Simulation summary

TASK on r²SCAN geometries gives ZnO (space group P63mc) doped with 2.6×10²¹ cm⁻³ Br (6.25% of the O sublattice) (regularly spaced neutral dopants, constrained to the pristine r2SCAN cell, no SO coupling) (remark: not checked against measurements) a Fermi level above the conduction band edge (undoped host with as many electrons in jellium) of 1.741 eV. B2GP-PLYP-D3(BJ)//ωB97X-D3(BJ) gives the gas-phase dissociation GeH3Br → GeH2Br + H (remark: not checked against measurements) a bond dissociation energy at 0 K of 3.42 eV. DFT-r2SCAN gives a Ga atom (neighbours O at 1.88, 1.92 and 1.93 Å; nearest metal Ga at 3.06 Å; 1.87 Å from the defect) with the most spin in its sphere at an O vacancy (charge +1; the missing O was bonded to 3 Ga; nearest metals Ga at 1.9 Å, Ga at 2.4 Å, Ga at 3.0 Å, Ga at 3.2 Å and Ga at 3.7 Å) in amorphous Ga2O3 (remark: a learned potential made the glass; this form is never the stable one in HSE06) a net s spin on the atom (in its PAW sphere) of 0.198 electrons, a net p spin on the atom (in its PAW sphere) of 0.131 electrons and a net d spin on the atom (in its PAW sphere) of -0.001 electrons. rev-vdW-DF2 gives CCHCHC(C)CHC* → CCHCHCC* + CHC* on Rh(211) (remark: not checked against measurements) a reaction energy (each species adsorbed separately) of -0.45 eV. PBE0-D3(BJ)//ωB97X-D3(BJ) gives CCl⁺ formation from gas-phase ClCN (e⁻ + ClCN → CCl⁺ + N + 2e⁻) (parent molecule: cyanogen chloride) a thermochemical threshold energy at 0 K of 16.96 eV. r²SCAN + transition-state theory with a kT/h prefactor predicts that an O vacancy near the interface of amorphous Al2O3 on amorphous InGaZnO4 (2.4 Å into the amorphous InGaZnO4 from interface 1, total charge +2, reaction: H in the O vacancy + H on a nearby anion → the vacancy + H2) (remark: one path at one site in one model; the reactants have a lower arrangement; not checked against measurements) has a log10 of the zero-point-corrected forward rate per second (at 125 °C) of 2.8 and a log10 of the zero-point-corrected forward rate per second (at 400 °C) of 7.2. PBEsol (partly with r²SCAN force constants) + T-matrix and Boltzmann transport predicts that Al-site Nb in corundum (Al2O3) (q = +2, defect density 1×10²⁰ cm⁻³, RTA at 300 K, without phonon-carrier scattering) (remark: the same calculation in r2SCAN missed its lab check on dopants that give free carriers; the defect's scattering is probably a little low; may not be converged in the phonon mesh) has a phonon frequency (below which 50% of the heat is carried) of 4.3 THz and a phonon mean free path (below which 50% of the heat is carried) of 41 nm. DFT-r2SCAN predicts that HfO2 in space group Pca2₁ (No. 29) ((011) film, +2% biaxial strain, lowest-barrier unconstrained switching path found, 32 f.u.) (remark: not checked against measurements) has a switching barrier of 29.3 meV per formula unit. RPBE on rescaled r²SCAN geometries gives a free-standing 0.73 nm thick (010) film of TiSi in Pnma (4 atomic layers, 300 K, current along [001]) (remark: not checked against measurements; very sensitive to the Fermi level) a ballistic conductance per width of 2.56 G₀/nm, a ballistic conductance per cross-sectional area of 0.270 ×10¹⁵ S/m², a ratio to the bulk's ballistic conductance per area of 1.15 and a ratio to the bulk's conductivity (at the same constant relaxation time) of 0.653. r²SCAN+rVV10 predicts that an I atom (bonded to 3 Cu of the surface; one of 4 alike) of reacted GeI4 (split into GeI (on Cu) and 3 × I (on Cu)) on bare (111)-oriented copper surface (adsorption density 1.14 nm⁻²) (remark: other products may be lower) has a shortest bond length I-Cu (to the surface) of 2.64 Å, a longest bond length I-Cu (to the surface) of 2.67 Å and a height above the adsorbate-free surface's top heavy atom of 2.2 Å. CCSD(T)//ωB97X-D3(BJ) gives the gas-phase dissociation FeO(OH) → FeO + OH (remark: not checked against measurements; some of this molecule's thresholds have a large triples correction; a ground state's spin is unsure) a bond dissociation energy at 0 K of 4.12 eV. RPBE-D3//r²SCAN+rVV10 gives AlMeCl2 adsorbed on Si(100)-(2×1), with one OH and one H on each dimer, and every OH on the same side of the row (undissociated, 0.85 molecules/nm²) (remark: not checked against measurements; counts from the monomer, though the vapour can be largely dimers) an adsorption energy (negative if bound) of -1.49 eV.